Q: What does r2SCAN give for Be on Ga's site next to a vacancy of As in CuAu-I ordered InGaAs2 in P-4m2 (In and Ga in alternate (001) planes (the real alloy is mostly random), charge +2, Cs symmetry, local vibrational mode: the 2nd highest of 3)?
A: The KE(defect Be)/KE(mode) is 0.93, the kinetic energy distribution (KED) fraction for the more strongly contributing of 2 As atoms located 2.23 Å from the defect Be is 0.03, the fraction of the mode's kinetic energy on an As atom 2.23 Å from the defect's Be (smaller fraction of 2 such atoms) is 0.03 and the vibration angle of the defect's Be atom with respect to the c-axis is 90 deg.